Calculated properties

formula	space group	system	method	lowest zone-center optical phonon frequency (negative if imaginary) [cm-1]
Al4AsSb3	No. 156	-	DFT-LDA	43.03
Pd3CdMgSi	No. 160	-1.6% uniaxial deformation along [1-100]	MACE-MPA-0 (machine-learned potential)	-37.91